First-principles data

The Zr_{Sc} defect in Sc2Co3Ga intermetallic (space group R-3m) (on 1 of 8 sublattice sites) was studied in TASK (remark: doubtful: a missing or small moment may come from starting with too little spin, or none), where its density of states within about 0.4 eV of the Fermi level equals 1.122 states/eV per atom.

Within MS2, the (10-11) surface of KNbO3 (space group R-3) (9.1 Å film) is found to have an ionization energy of 5.93 eV.

Within DFT (r2SCAN), the (010) surface plane of Co6GaAl5 intermetallic (space group Cmmm) (18.0-Å-thick slab) is found to have a mean distance to the nearest neighbour of 2.420 Å, a distance between the film's outermost nuclei of 16.27 Å and a shortest distance between two atoms of 2.366 Å.

A neutral Li interstitial in Zr3GeO8 (space group I-42m) (24-atom cell, from the pure elements) was studied in r2SCAN+D3(BJ), where its formation energy equals 1.55 eV.

An atomically thin sheet of Ga4S3Te3 (space group Cm) (layer number N = 1) was studied in r2SCAN+D3(BJ), where its theoretical band gap equals 0.00 eV.

The (110) surface plane of CuInSn intermetallic (space group F-43m) (17.8-Å-thick slab) was studied in DFT-PBEsol, where its work function equals 4.34 eV.

Within DFT (r2SCAN), the Li_{Zn} defect in a sheet of zinc indium selenide ZnIn2Se4 (on 1 of 4 sublattice sites) (remark: doubtful) is found to have a work function of 6.79 eV.

the lanthanum titanium tin oxide LaTiSnO6 (space group I-4) was studied in SCAN (remark: doubtful: it includes the strain energy of another functional's geometry), where its energy of mixing from LaTi2O6 and LaSn2O6 in the I-42m structure equals 6.331 meV/atom.

Fr2HCl (space group R-3m) was studied in hybrid DFT (HSE06), where its lattice constant a equals 4.858 Å, its lattice constant c equals 24.00 Å, its density equals 4.900 g/cm³, its mean distance to the nearest neighbour equals 3.396 Å and its shortest distance between two atoms equals 3.345 Å.

RuCoNiAl intermetallic (space group I-4m2) was studied in MACE-MPA-0 (machine-learned potential), where its bulk modulus equals 190 GPa.

the nickel germanide Ni8Ge (space group I4/mmm) was studied in DFT (r2SCAN), where its density of states within about 0.4 eV of the Fermi level equals 1.036 states/eV per atom and its largest spin moment on one atom equals 0.587 μB.

Within DFT-PBEsol, the (110) surface of rock-salt SnAs (space group Fm-3m) (16.2 Å film) is found to have a theoretical band gap of 0.00 eV.

the calcium manganese ruthenium germanide CaMnRuGe2 (space group I-4m2) was studied in DFT (r2SCAN), where its density of states within about 0.4 eV of the Fermi level equals 0.436 states/eV per atom, its spin polarisation near the Fermi level equals -14.00 % and its largest spin moment on one atom equals 3.485 μB.

The Ga_{Zn} defect in stannite InZn2CuS4 (on 1 of 8 sublattice sites) was studied in hybrid DFT (HSE06), where its theoretical widest gap near the Fermi level equals 1.723 eV and its theoretical gap between filled and empty levels equals 0.000 eV.

Ni3PdGeSi(11-20) (space group P3m1) (4.0-Å-thick slab) was studied in hybrid DFT (HSE06) (remark: doubtful: it includes the strain energy of another functional's geometry), where its surface energy equals 1.68 J/m2.

A sheet of AsP (space group P2/m) (3 layers) was studied in optB88-vdW, where its work function equals 4.39 eV.

The (111) surface plane of MgGa3 intermetallic (space group Pm-3m) (4.8-Å-thick slab) was studied in DFT (r2SCAN) (remark: doubtful: the k-mesh, or the interpolation on it, may be too coarse), where its density of states within about 0.2 eV of the Fermi level equals 0.405 states/eV per atom.

The Pd_{Al} defect in chalcopyrite AlCuS2 (on 1 of 8 sublattice sites) was studied in DFT (LDA) (remark: doubtful: it includes the strain energy of another functional's geometry), where its substitution energy equals 3.23 eV.

Within AM05, the Hf_{Ba} defect in rock salt BaO (on 1 of 16 sublattice sites) (remark: doubtful) is found to have a net spin moment of the cell of 0.442 μB and a largest spin moment on one atom of 0.009 μB.

Experimentally, Pb0.5Sr0.5TiO3 (alloy) has an optical gap of 3.55 eV (film). The neutral V_{Ti} defect (site 1 of 2) in strontium lead titanium oxide SrPbTi2O6 (space group P-1) (supercell of 40 atoms) was studied in hybrid DFT (HSE06), where its theoretical widest gap near the Fermi level equals 1.417 eV, its theoretical gap between filled and empty levels equals 1.212 eV, its net spin moment of the cell equals 2 μB and its largest spin moment on one atom equals 0.900 μB.

Within optPBE-vdW, a neutral O interstitial in Zr3C2Si (space group P63/mmc) (36-atom cell, from the pure elements) (remark: doubtful: it includes the strain energy of another functional's geometry) is found to have a formation energy of -3.08 eV.

SbAlTe3 (space group P-1) was studied in hybrid DFT (HSE06) (remark: doubtful: it includes the strain energy of another functional's geometry), where its formation energy equals -0.25 eV/atom.

The neutral Se_{Ni} defect (10-fold site) in a sheet of nickel aluminum selenide Ni5AlSe2 (vs. pure elements, 32 atoms/cell) was studied in DFT (r2SCAN), where its formation energy equals 1.89 eV.

Ga8As3Sb5 (space group Pm) was studied in GAM, where its density of states within about 0.4 eV of the Fermi level equals 0.042 states/eV per atom.